Compound & System & Functional & Ti-Br distance (bond that the reaction breaks) [Å] & Ti-Br Mayer bond order (bond that the reaction breaks) & Ge-Br distance (bond that the reaction forms) [Å] & Ge-Br Mayer bond order (bond that the reaction forms) \\
\hline
prereactive complex in the gas-phase abstraction reaction of TiBr4 with GeH3 forming TiBr3 and GeH3Br & multiplicity = 2 & ωB97X-D3(BJ) & 2.30 & 1.21 & 3.69 & 0.02 \\